First-principles data

Crystal	Space group	Case	Method	Energy relative to the unstrained cell [meV/atom]	Mean in-plane stress, positive in tension [GPa]
Li$_2$AgAsS$_4$	I$\bar{4}$2m	(100) biaxial strain, ε = +1.5%	PET-OMat-S (machine-learned potential)	1.139	0.574